Simulation summary

| Formula | Case | Theory | Remark | Result |
|---|---|---|---|---|
| formation of MoO(SiCl3)Cl2 from MoOCl3 and SiCl2 via gas-phase insertion | - | CCSD(T)//ωB97X-D3(BJ) | the same calculation in ωB97M-V missed its lab check on transition metals' reaction enthalpies | enthalpy change of the reaction at 298 K -176.7 kJ mol⁻¹ |
| abstraction AlH(CH3)2(g) + NH2(g) → AlH(CH2)(CH3)(g) + NH3(g) | - | ωB97M-V//ωB97X-D3(BJ) | - | enthalpy change of the reaction at 298 K -36.6 kJ mol⁻¹; reaction Gibbs free energy (T = 100 °C, p = 1 bar) -35.0 kJ mol⁻¹; reaction Gibbs free energy (T = 200 °C, p = 1 bar) -35.0 kJ mol⁻¹; reaction Gibbs free energy (T = 300 °C, p = 1 bar) -35.0 kJ mol⁻¹; reaction Gibbs free energy (T = 400 °C, p = 1 bar) -35.2 kJ mol⁻¹ |
| gas-phase silylation reaction RuF5 + SiH4 → Ru(SiH3)F4 + HF | - | r2SCAN-D4//ωB97X-D3(BJ) | not checked against measurements; spin-contaminated; a species has a lower, rearranged form; a species is a high-lying doublet, not what would really form | enthalpy change of the reaction at 298 K -68.9 kJ mol⁻¹ |
| the gas-phase addition MoO2(acac)2 + H2O → MoO(acac)2(OH)2 | acac: acetylacetonate | r2SCAN-D4//ωB97X-D3(BJ) | not checked against measurements | enthalpy change of the reaction at 298 K 46.4 kJ mol⁻¹ |